Formula; Case; Method; Remark; Effective coordination of Al atoms; Mean interatomic distance from Al to its bonded neighbors [Å]; Effective coordination of Hf atoms; Mean interatomic distance from Hf to its bonded neighbors [Å]; Effective coordination of O atoms; Mean interatomic distance from O to its bonded neighbors [Å]
aluminum-doped HfO2, monoclinic P21/c polymorph, 6.25% cation-site substitution, 1.56% of O sites vacant as compensation; in-plane lattice fixed to the polar phase's (111) plane at -2% biaxial strain, most stable orientation of this phase, one Hf30Al2O63 special quasirandom structure; r2SCAN+rVV10; the monoclinic phase is strongly distorted; 5.0; 1.897; 6.3; 2.103; 3.2; 2.091